First-principles data

When a C_3≡Si• defect near the interface of SiO₂ on the polar faces of 4H-SiC (0.8 Å into the 4H-SiC from interface 1, the Si face, (0001), of 4H-SiC against SiO2, total charge 0, reaction: among the atoms of Si-H + H2S, a step that breaks Si-H and S-H and forms Si-H, Si-S and O-H) is calculated with r²SCAN + transition-state theory with a kT/h prefactor (remark: one path at one site in one model; a more direct path may be much lower; not checked against measurements), the log₁₀ of the forward reaction rate (s⁻¹) including zero-point energy at 125 °C is -4.2, the log₁₀ of the forward reaction rate (s⁻¹) including zero-point energy at 400 °C is 3.0, the base-10 logarithm of the reverse rate constant (s⁻¹) including zero-point energy at 125 °C is 8.7 and the base-10 logarithm of the reverse rate constant (s⁻¹) including zero-point energy at 400 °C is 10.7.